r2SCAN gives PdSb₂O₆ [#150] a Fermi-level DOS including spin-orbit effects of 0.15 per eV per atom.

HSE06 predicts that Cs₃CuCl₅ [#72] has a size of the largest magnetic moment inside any copper atomic sphere of 0.70 μB.

r2SCAN predicts that La₂YAl₂ [#71] has an ε2^inter(3 eV) of 12 and an ε2^inter(5 eV) of 6.0.

r2SCAN+U shifted to the HSE06 gap gives CaBiFeO₅ [#14] a refractive index at 589 nm for light polarized almost perpendicular to the bc plane of 2.01, a refractive index at 589 nm at 4° to the c axis of 2.09 and a b-axis refractive index at 589 nm of 2.23.

r2SCAN gives La₂ScRh₃Ge₄ [#115] a reflectivity for light of wavelength 450 nm of 41 %, a reflectivity for light of wavelength 550 nm of 45 %, a reflectivity for light of wavelength 633 nm of 50 % and a reflectivity for light of wavelength 650 nm of 52 %.

r2SCAN predicts that Ba6N3H2Cl [P-3m1] has a r2SCAN band gap without spin-orbit coupling of 1.28 eV.

r2SCAN gives Li₄ReO₅ [#2] a volume magnetization μ0M of 0.13 T.

r2SCAN+U gives CaMnSiO4 [Cmcm] an elastic constant C11 of 198 GPa, an elastic constant C12 of 41.3 GPa, an elastic constant C13 of 73.7 GPa, an elastic constant C22 of 231 GPa, an elastic constant C23 of 96.2 GPa and an elastic constant C33 of 276 GPa.

r2SCAN predicts that TiNi₁₂Sn₃ [#123] has a Ti 3d projected DOS at the Fermi level (states/eV per Ti atom) of 0.14, a Ni 3d projected DOS at the Fermi level (states/eV per Ni atom) of 0.51, a Sn 5s projected DOS at the Fermi level (states/eV per Sn atom) of 0.026 and a Sn 5p projected DOS at the Fermi level (states/eV per Sn atom) of 0.12.

HSE06 predicts that Ba₄PoSe₃ [#47] has a theoretical band gap of 2.32 eV.

r2SCAN+rVV10 predicts that Eu₄OCl₆ [#186] has a K/G of 2.64, a speed of longitudinal sound waves of 3.55 km s⁻¹, a S-wave velocity VS of 1.78 km s⁻¹, an average sound speed v_avg of 2.00 km s⁻¹, a T_Debye of 205 K and a minimal lattice thermal conductivity (k_min) of 0.47 W/m·K.

r2SCAN predicts that Sr₂Ta₂O₅N [#123] has a lightness (L*) of 29, a color coordinate a* of -3, a colour coordinate b* of -14 and a C*ab of 14.

r2SCAN+U gives Ra₂PuSnO₆ [#225] a formation enthalpy of -2.92 eV atom⁻¹.

r2SCAN+U gives K₂FeF₅ [#62] a net magnetization of 0.00 μB/atom.

r2SCAN predicts that Nb₃Mo [#123] has an ε2^inter(3 eV) of 19 and an ε2^inter(5 eV) of 20.

r2SCAN gives Cu₆FeTiSe₈ [#111] a volume magnetization μ0M of 0.073 T and a spin polarisation at the Fermi level of 62 %.